Calculated properties

Calculations on cubic Sc2Ni(111) [Fd-3m, no. 227] (terminated by half a plane of Sc, with 3 Sc beneath) with DFT-r2SCAN yield a surface formation energy of 1.5 J/m2. With r2SCAN+rVV10, we obtain for tetragonal CuCd2GaSe4(101) [I-42m, no. 121] (terminated by half a plane of Cu, with Se beneath) a surface formation energy of 0.6 J/m2.